Simulation summary

1. trigonal InAl7N8 [P3m1], on the lattice of GaAl7N8: RPBE calculated VBM–CBM gap 1.52 eV
2. orthorhombic In2AlAs3 [C2221]: PBEsol hole effective mass mh* harmonically averaged over directions 0.087 mₑ, ΔE relative to the I-4m2 configuration -6.818 meV atom⁻¹
3. monoclinic CoNi3Ge2Si2 [Pm]: PET-OMat-S (machine-learned potential) formation energy per atom -0.38 eV per atom
4. orthorhombic SiSn [Pmma]: LDA mean atomic volume 20.9 Å^3/atom
5. Sr2TiMnO6 [P4/mmm]: LAK (remark: not the ground state) highest spin magnetic moment among all atomic sites 2.705 μB
6. YScAlN3 [Imm2], +1.2% uniaxial strain along [001]: PET-OMat-S (machine-learned potential) mean atomic volume 11.8 Å^3/atom
7. orthorhombic MgCuP [Pnma], +4.5% shear strain between [100] and [001]: r²SCAN mean nearest-neighbor separation 2.455 angstrom, minimum first-shell distance around P 2.368 angstrom, longest P bond length in the first coordination shell 2.782 angstrom
8. rhombohedral Al2AsP [R-3m]: TPSS electronic DOS in a window of about ±0.2 eV centered on the Fermi energy 0.304 states/eV per atom, Fermi-surface average of vF 7.007 10⁵ m/s
9. tetragonal FeYAsS [P4/nmm], spins ferromagnetic: PW91 electronic DOS in a window of about ±0.4 eV centered on the Fermi energy 0.597 states/eV per atom, spin polarization P close to the Fermi level -52.96 %, highest spin magnetic moment among all atomic sites 1.812 μB
10. Mg2SiGeO6 [R3]: rigid-ion Morse (force field) mean atomic volume 9.5 Å^3/atom
11. trigonal WNbS3Te [P3m1], +2.4% biaxial strain in the (0001) plane, other dimensions held: PBE+D3(BJ) electronic DOS in a window of about ±0.2 eV centered on the Fermi energy 0.814 states/eV per atom, strain energy 4.920 meV atom⁻¹, average in-plane stress (tensile positive) 1.581 GPa
12. orthorhombic Ni3AgAl4 [Cmmm], +1.5% biaxial strain in the (001) plane: PBEsol longest Ni bond length in the first coordination shell 3.195 angstrom, εzz (z normal to the (001) plane) -1.420 %